{"formula": "Ca1 Sn1 Sr1", "sg": "F4̄3m", "xc": "LDA", "remark": "without LO-TO splitting", "top optical phonon [cm-1]": 150}
{"formula": "Au2 Ga2 Zn1", "sg": "P3̄m1", "xc": "LDA", "density of states within about 0.2 eV of the Fermi level [states/eV per atom]": 0.273}
{"formula": "Ga2 In1 N4 Sc1", "sg": "Cm", "xc": "HSE06", "energy of formation [eV/atom]": -0.43}
{"formula": "ZrNbSe4", "sg": "I-4m2", "case": "-1% uniaxial strain along [001]", "xc": "LDA", "volume [Å³/atom]": 22.0}
{"formula": "Al1 C1 Ta1 Zr1", "sg": "P6₃mc", "xc": "HSE06", "energy of formation [eV/atom]": -0.75}
{"formula": "Al1 As3 In3 P1", "sg": "R3m", "case": "-3% axial strain in the [11̄00] direction", "xc": "HSE06", "volume [Å³/atom]": 26.0}
{"formula": "V4GaPb", "sg": "P4/mmm", "xc": "PBEsol", "bulk modulus [GPa]": 155}
{"formula": "B4 Hf1 Ta1", "sg": "P6/mmm", "case": "constrained to the HfZrB₄ lattice", "xc": "AM05", "density of states within about 0.2 eV of the Fermi level [states/eV per atom]": 0.233}